Simulation summary

LAK gives monoclinic Mg4ZrSnO8 (P2/m) (biaxially strained by +3% in the (001) plane) (remark: doubtful) a hole eff. mass (directional harmonic avg.) of 1.575 mₑ.
rSCAN predicts that rhombohedral In2Ga2P3As (R3m) (+3% [0001] uniaxial strain) has a hole eff. mass (directional harmonic avg.) of 0.143 mₑ.
GGA-PBEsol predicts that tetragonal PbSrHf2O6 (P4/mmm) (in the BaSrHf2O6 lattice) (remark: doubtful) has a hole eff. mass (directional harmonic avg.) of 1.494 mₑ.
mBJ gives monoclinic BeCd2ZnSe4 (Pm) (biaxially strained by -0.75% in the (100) plane) a hole eff. mass (directional harmonic avg.) of 0.524 mₑ.